Computed values

Formula  Space group  Method  Plasma frequency [eV]  Rms Fermi velocity [×10⁵ m/s]  Resistivity times mean free path [×10⁻¹⁶ Ω m²]  Lowest plasma frequency [eV]  Highest plasma frequency [eV]  Resistivity times mean free path along best axis [×10⁻¹⁶ Ω m²]
Ta3B2P  P63/mmc  r²SCAN  2.68  4.41  32.0  2.25  3.38  21.4